Simulation summary

Task: estimate the transition-state theory on r2SCAN+rVV10 result for the reaction EtI → I* + C2H5* (EtI = iodoethane) on a-Al2O3 (7.2 OH/nm²) (1.11 nm² surface unit cell, gas-phase pressure of 10 Pa) (remark: this method missed its lab check on sticking probabilities; one patch of a glass that a learned potential made; other bonds change too; the product can fall back, so it assumes a further step that takes 1 s; the slab has a lower form; with estimated vibrations).
Answer: log10 of the net rate per site in s⁻¹, ignoring competing reactions (150 °C) -9.5, log10 of the net rate per site in s⁻¹, ignoring competing reactions (250 °C) -10.2, log10 of the net rate per site in s⁻¹, ignoring competing reactions (350 °C) -10.8 and log10 of the net rate per site in s⁻¹, ignoring competing reactions (450 °C) -11.2

Task: estimate the rev-vdW-DF2//r2SCAN+rVV10 result for the reaction SrH* + F* + H2(g) → SrH2* + HF(g) at a top Sr atom (originally bonded to 7 F) on (111) SrF2 surface (cell area 1.29 nm²) (remark: not checked against measurements).
Answer: reaction energy of the ligand's uptake 2.46 eV

Task: estimate the rev-vdW-DF2 result for NH(ads) on CoSi2(111) (Si-term., 5.4 SiCl/nm² preadsorbed) (A = 1.12 nm²) (remark: this method missed its lab check on clean surfaces).
Answer: formation energy (against NH3(g) and H2(g)) 0.40 eV and change in adsorption energy from the clean surface (positive if weaker) 0.11 eV

Q: What does CCSD(T)//ωB97X-D3(BJ) give for the gas-phase dissociative electron attachment e⁻ + SiMe2(OH) → SiMe(OH)⁻ + CH3 (remark: not checked against measurements)?
A: The thermochemical threshold energy at 0 K is 2.14 eV.

Task: estimate the ωB97M-V with measured sublimation enthalpies result for the reaction Ru(dmbd)(CO)3(g) + 10 N2O(g) → Ru(s) + 4 CO2(g) + 5 CO(g) + 5 H2(g) + 10 N2(g) (dmbd: 2,3-dimethylbutadiene) (remark: this method missed its lab check).
Answer: reaction enthalpy at 298 K -26.39 eV

Q: What does r2SCAN give for O interstitial in amorphous In-Zn-O (In:Zn = 1:3) (at a site where it rests at charge 0 as a peroxide ion, with O bonded to Zn at 1.98 Å, In at 2.18 Å, and O bonded to Zn at 1.94 Å, Zn at 2.08 Å, In at 2.27 Å) (remark: a learned potential made the glass; not checked against measurements, and a related check on crystals missed; a single hole may be bound too weakly; one site in one model; includes a lasting rearrangement of the glass)?
A: The effective correlation energy U is -0.19 eV.

Q: What does r2SCAN+rVV10 give for the reaction Zr-O + H2O → Zr-OH + H-O of one molecule with one Zr-O bond in a-Zr2Al2O7 (at one 2.18 Å bond picked for a low transition state, with the attacked Zr bonded to 6 O, and the leaving O to 3 Zr at angles of 104° and 133° to the bond) (remark: barely checked against measurements; a learned potential made the glass; other bonds change too; probably about 0.2 eV too low, to judge by coupled cluster on molecules; the search is unsure in glasses with a metal; the attacked bond doesn't fully break; a higher saddle may lie on the way)?
A: The transition-state energy (relative to the free gas and the empty glass) is -0.08 eV.

Task: estimate the transition-state theory on ωB97M-V//r2SCAN+rVV10 result for the reaction O-H* + Hf(NO3)4 → O-Hf(NO3)3* + HNO3 on β-Si3N4(0001) with 6.0 OH and 6.0 NH per nm² (1.50 nm² cell, gas at 10 Pa) (remark: not checked against measurements; the slab has a lower form).
Answer: Arrhenius activation energy of desorption of the gaseous product (250 °C) 0.75 eV and log10 of the rate constant of desorption of the gaseous product in s⁻¹ (250 °C) 11.9